[r²SCAN+rVV10] a-HfO2 with a surface OH coverage of 6.7 per nm², H2O adsorbed on a full inhibitor layer of octylphosphonic acid (bound by OctPO3H2 + OH* → PC8H17O3* + H* + H2O; 5.0 per nm²), lateral cell area: 1.19 nm² (remark: this method missed its lab check on layers' densities and losses; one patch of a glass that a learned potential made): energy change on adsorption of the intact molecule (negative if bound) = -0.31 eV
[r²SCAN+rVV10] Mo(110), with half a layer of O in threefold hollows (2×1), MoCl5 adsorbed on a full inhibitor layer of butanethiol (bound by BuSH → C4H9S* + ½ H2; 5.0 per nm²), less one molecule per cell,, 1.82 nm² cell (remark: the adsorbed precursor is ionized, so this holds only at about one per cell; the reference layer relaxed to a lower form): shortest distance from the molecule's Cl to an inhibitor's H = 2.61 Å, z(Mo, precursor) − z(top heavy atom, undisturbed layer) = 0.5 Å, net molecular charge in the adsorbed state (Bader partitioning) = -0.77 e